Within scalar-relativistic MP2, a pair of neutral Mn and I atoms in vacuum (most stable electronic state found, E = 0 for the dissociated atoms) (remark: not checked against measurements) is found to have an interaction energy (1.1 Å apart) of 111.7 eV, an interaction energy (1.2 Å apart) of 73.66 eV, an interaction energy (1.3 Å apart) of 49.67 eV, an interaction energy (1.4 Å apart) of 32.55 eV, an interaction energy (1.5 Å apart) of 21.04 eV and an interaction energy (1.6 Å apart) of 13.32 eV.
a pair of neutral Sb and I atoms in vacuum (most stable electronic state found, E = 0 for the dissociated atoms) was studied in scalar-relativistic Hartree-Fock (remark: not checked against measurements), where its interaction energy (1.4 Å apart) equals 66.99 eV, its interaction energy (1.5 Å apart) equals 46.59 eV, its interaction energy (1.6 Å apart) equals 32.24 eV, its interaction energy (1.8 Å apart) equals 14.71 eV, its interaction energy (2 Å apart) equals 5.869 eV and its interaction energy (2.2 Å apart) equals 1.591 eV.
a pair of neutral Te and Os atoms in vacuum (most stable electronic state found, E = 0 for the dissociated atoms) was studied in scalar-relativistic Hartree-Fock (remark: not checked against measurements; lacks spin-orbit coupling, which matters here), where its interaction energy (1.2 Å apart) equals 136.8 eV, its interaction energy (1.3 Å apart) equals 91.17 eV, its interaction energy (1.4 Å apart) equals 60.65 eV, its interaction energy (1.5 Å apart) equals 39.68 eV, its interaction energy (1.6 Å apart) equals 25.75 eV and its interaction energy (1.8 Å apart) equals 9.811 eV.
Within scalar-relativistic LDA, a pair of neutral Ne and P atoms in vacuum (most stable electronic state found, E = 0 for the dissociated atoms) (remark: not checked against measurements) is found to have an interaction energy (0.8 Å apart) of 85.18 eV, an interaction energy (0.9 Å apart) of 50.45 eV, an interaction energy (1 Å apart) of 30.77 eV, an interaction energy (1.1 Å apart) of 19.37 eV, an interaction energy (1.2 Å apart) of 12.61 eV and an interaction energy (1.3 Å apart) of 8.503 eV.
Within scalar-relativistic Hartree-Fock, a pair of neutral Mg and Ta atoms in vacuum (most stable electronic state found, E = 0 for the dissociated atoms) (remark: not checked against measurements; lacks spin-orbit coupling, which matters here) is found to have an interaction energy (1.5 Å apart) of 16.84 eV, an interaction energy (1.6 Å apart) of 12.20 eV, an interaction energy (1.8 Å apart) of 6.474 eV, an interaction energy (2 Å apart) of 3.409 eV, an interaction energy (2.2 Å apart) of 1.630 eV and an interaction energy (2.4 Å apart) of 0.708 eV.
a pair of neutral Ti and Hg atoms in vacuum (most stable electronic state found, E = 0 for the dissociated atoms) was studied in scalar-relativistic PBE0 (remark: not checked against measurements), where its interaction energy (0.3 Å apart) equals 9863.0 eV, its interaction energy (0.35 Å apart) equals 6603.5 eV, its interaction energy (0.4 Å apart) equals 4525.6 eV, its interaction energy (0.45 Å apart) equals 3189.7 eV, its interaction energy (0.5 Å apart) equals 2315.3 eV and its interaction energy (0.6 Å apart) equals 1293.8 eV.
Within scalar-relativistic MP2, a pair of neutral P and La atoms in vacuum (most stable electronic state found, E = 0 for the dissociated atoms) (remark: not checked against measurements) is found to have an interaction energy (2 Å apart) of -1.933 eV and an interaction energy (2.2 Å apart) of -3.643 eV.
a pair of neutral W and Ir atoms in vacuum (most stable electronic state found, E = 0 for the dissociated atoms) was studied in scalar-relativistic PBE0 (remark: not checked against measurements; lacks spin-orbit coupling, which matters here), where its interaction energy (1.1 Å apart) equals 171.3 eV, its interaction energy (1.2 Å apart) equals 102.7 eV, its interaction energy (1.3 Å apart) equals 60.34 eV, its interaction energy (1.4 Å apart) equals 34.15 eV, its interaction energy (1.5 Å apart) equals 18.03 eV and its interaction energy (1.6 Å apart) equals 8.173 eV.
a pair of neutral Zn and Sn atoms in vacuum (most stable electronic state found, E = 0 for the dissociated atoms) was studied in scalar-relativistic PBE0 (remark: not checked against measurements), where its interaction energy (0.7 Å apart) equals 695.6 eV, its interaction energy (0.8 Å apart) equals 428.8 eV, its interaction energy (0.9 Å apart) equals 271.0 eV, its interaction energy (1 Å apart) equals 169.3 eV, its interaction energy (1.1 Å apart) equals 105.6 eV and its interaction energy (1.2 Å apart) equals 66.76 eV.
a pair of neutral He and Pd atoms in vacuum (most stable electronic state found, E = 0 for the dissociated atoms) was studied in scalar-relativistic ωB97M-V (remark: not checked against measurements), where its interaction energy (0.7 Å apart) equals 65.80 eV, its interaction energy (0.8 Å apart) equals 39.56 eV, its interaction energy (0.9 Å apart) equals 24.07 eV, its interaction energy (1 Å apart) equals 14.63 eV, its interaction energy (1.1 Å apart) equals 8.818 eV and its interaction energy (1.2 Å apart) equals 5.253 eV.
Within scalar-relativistic MP2, an isolated pair of neutral Mn and Cu atoms (lowest electronic state found, relative to the separate atoms) (remark: not checked against measurements) is found to have an interaction energy (0.25 Å apart) of 7807.7 eV, an interaction energy (0.35 Å apart) of 3445.7 eV, an interaction energy (0.4 Å apart) of 2436.0 eV, an interaction energy (0.45 Å apart) of 1675.8 eV, an interaction energy (0.6 Å apart) of 608.2 eV and an interaction energy (0.7 Å apart) of 341.1 eV.
a pair of neutral He and Cl atoms in vacuum (most stable electronic state found, E = 0 for the dissociated atoms) was studied in scalar-relativistic LDA (remark: not checked against measurements), where its interaction energy (2 Å apart) equals 0.106 eV, its interaction energy (2.2 Å apart) equals 0.000 eV, its interaction energy (2.4 Å apart) equals -0.033 eV and its interaction energy (2.6 Å apart) equals -0.037 eV.
Within scalar-relativistic MP2, a pair of neutral Ba and Lu atoms in vacuum (most stable electronic state found, E = 0 for the dissociated atoms) (remark: not checked against measurements) is found to have an interaction energy (0.4 Å apart) of 8449.2 eV, an interaction energy (0.7 Å apart) of 1281.3 eV, an interaction energy (0.8 Å apart) of 756.3 eV, an interaction energy (0.9 Å apart) of 468.7 eV, an interaction energy (1 Å apart) of 300.8 eV and an interaction energy (1.1 Å apart) of 196.6 eV.
Within scalar-relativistic Hartree-Fock, a pair of neutral Al and Te atoms in vacuum (most stable electronic state found, E = 0 for the dissociated atoms) (remark: not checked against measurements) is found to have an interaction energy (1.8 Å apart) of 3.402 eV, an interaction energy (2 Å apart) of -0.108 eV and an interaction energy (2.2 Å apart) of -1.436 eV.
a pair of neutral Tc and Cs atoms in vacuum (most stable electronic state found, E = 0 for the dissociated atoms) was studied in scalar-relativistic LDA (remark: not checked against measurements), where its interaction energy (0.35 Å apart) equals 8837.2 eV, its interaction energy (0.4 Å apart) equals 6094.3 eV, its interaction energy (0.45 Å apart) equals 4395.9 eV, its interaction energy (0.5 Å apart) equals 3264.2 eV, its interaction energy (0.6 Å apart) equals 1859.3 eV and its interaction energy (0.7 Å apart) equals 1074.3 eV.
Within scalar-relativistic MP2, an isolated pair of neutral Be and Ni atoms (lowest electronic state found, relative to the separate atoms) (remark: not checked against measurements) is found to have an interaction energy (0.35 Å apart) of 635.2 eV, an interaction energy (0.4 Å apart) of 451.2 eV, an interaction energy (0.45 Å apart) of 330.5 eV, an interaction energy (0.5 Å apart) of 245.8 eV, an interaction energy (0.6 Å apart) of 136.7 eV and an interaction energy (0.7 Å apart) of 75.38 eV.
a pair of neutral O and Y atoms in vacuum (most stable electronic state found, E = 0 for the dissociated atoms) was studied in scalar-relativistic ωB97M-V (remark: not checked against measurements), where its interaction energy (0.15 Å apart) equals 10306.2 eV, its interaction energy (0.2 Å apart) equals 6038.7 eV, its interaction energy (0.25 Å apart) equals 3857.6 eV, its interaction energy (0.3 Å apart) equals 2541.2 eV, its interaction energy (0.35 Å apart) equals 1730.8 eV and its interaction energy (0.4 Å apart) equals 1218.3 eV.
Within scalar-relativistic r²SCAN, a pair of neutral Si and Ar atoms in vacuum (most stable electronic state found, E = 0 for the dissociated atoms) (remark: not checked against measurements) is found to have an interaction energy (1.6 Å apart) of 6.594 eV, an interaction energy (1.8 Å apart) of 2.935 eV, an interaction energy (2 Å apart) of 1.305 eV, an interaction energy (2.2 Å apart) of 0.559 eV, an interaction energy (2.4 Å apart) of 0.212 eV and an interaction energy (2.6 Å apart) of 0.051 eV.
Within scalar-relativistic CCSD(T), a pair of neutral He and As atoms in vacuum (most stable electronic state found, E = 0 for the dissociated atoms) (remark: not checked against measurements) is found to have an interaction energy (0.7 Å apart) of 57.00 eV, an interaction energy (0.8 Å apart) of 34.55 eV, an interaction energy (0.9 Å apart) of 21.35 eV, an interaction energy (1 Å apart) of 13.57 eV, an interaction energy (1.1 Å apart) of 8.965 eV and an interaction energy (1.2 Å apart) of 6.218 eV.
Within scalar-relativistic ωB97M-V, a pair of neutral Li and Kr atoms in vacuum (most stable electronic state found, E = 0 for the dissociated atoms) (remark: not checked against measurements) is found to have an interaction energy (0.8 Å apart) of 69.74 eV, an interaction energy (0.9 Å apart) of 48.57 eV, an interaction energy (1 Å apart) of 34.29 eV, an interaction energy (1.1 Å apart) of 24.15 eV, an interaction energy (1.2 Å apart) of 16.89 eV and an interaction energy (1.3 Å apart) of 11.72 eV.
a pair of neutral Mn and Cd atoms in vacuum (most stable electronic state found, E = 0 for the dissociated atoms) was studied in scalar-relativistic MP2 (remark: not checked against measurements), where its interaction energy (0.3 Å apart) equals 7755.9 eV, its interaction energy (0.35 Å apart) equals 5217.9 eV, its interaction energy (0.4 Å apart) equals 3639.1 eV, its interaction energy (0.45 Å apart) equals 2622.0 eV, its interaction energy (0.5 Å apart) equals 1938.2 eV and its interaction energy (0.6 Å apart) equals 1043.9 eV.
Within scalar-relativistic r²SCAN, an isolated pair of neutral Kr and Tl atoms (lowest electronic state found, relative to the separate atoms) (remark: not checked against measurements) is found to have an interaction energy (0.35 Å apart) of 9957.5 eV, an interaction energy (0.4 Å apart) of 6880.7 eV, an interaction energy (0.45 Å apart) of 4850.1 eV, an interaction energy (0.5 Å apart) of 3454.3 eV, an interaction energy (0.6 Å apart) of 1869.1 eV and an interaction energy (0.7 Å apart) of 1095.4 eV.
Within scalar-relativistic Hartree-Fock, the Ru + Ru system (two neutral atoms in free space) (most stable electronic state found, E = 0 for the dissociated atoms) (remark: not checked against measurements) is found to have an interaction energy (1.3 Å apart) of 41.72 eV, an interaction energy (1.4 Å apart) of 25.38 eV, an interaction energy (1.5 Å apart) of 15.95 eV, an interaction energy (1.6 Å apart) of 10.76 eV, an interaction energy (1.8 Å apart) of 6.262 eV and an interaction energy (2 Å apart) of 3.376 eV.
Within scalar-relativistic ωB97M-V, a pair of neutral S and Fe atoms in vacuum (most stable electronic state found, E = 0 for the dissociated atoms) (remark: not checked against measurements) is found to have an interaction energy (1.1 Å apart) of 35.72 eV, an interaction energy (1.2 Å apart) of 21.95 eV, an interaction energy (1.3 Å apart) of 12.87 eV, an interaction energy (1.4 Å apart) of 6.832 eV, an interaction energy (1.5 Å apart) of 2.895 eV and an interaction energy (1.6 Å apart) of -0.064 eV.